DFT results

scalar-relativistic CCSD(T) predicts that an isolated system of one neutral sulfur atom and one neutral barium atom (lowest electronic state found, head-on collision, by centre-of-mass energy) (remark: not checked against measurements) has an internuclear separation at closest approach for E = 1000 eV of 0.586 angstrom.

RPBE + transition-state theory with r²SCAN vibrations gives a single Si vacancy at the Si-terminated IrSi(011) surface (MnP type) (ideal cut, lowest-energy termination) (remark: the same calculation in r2SCAN missed its lab check on pure metals' adatoms; the perfect crystal would probably distort at 0 K; a lower path may exist; the crystal distorts easily, so it may depend on the cell) a log10 of the single-defect diffusivity in the [100] direction in cm² s⁻¹ at 300 °C of -21.6.

PBEsol + Landauer transport predicts that substitutional Co on Si sites at the (011) twin boundary in C54 TiSi2 (3.53 solute atoms per nm², with a the shortest axis and c the longest) (remark: the same calculation in r2SCAN missed its lab check on pure metals' clean boundaries; what a magnetic solute adds depends strongly on the functional; the functionals differ on the solute's moment; may not be converged; its magnetic state is unsure) has a spin-up channel area-specific resistance of 3.88 fΩ m² and a spin-down RA product of 3.82 fΩ m².

PBE0-D3(BJ)//ωB97X-D3(BJ) gives gaseous GeCl3(OEt) (name: trichloro(ethoxy)germane) (remark: not checked against measurements) a first vertical ionization energy of 10.68 eV, an EA_vert of 0.24 eV, an adiabatic electron affinity EA_ad of 1.65 eV and a vertical electron detachment energy of the anion of 3.30 eV.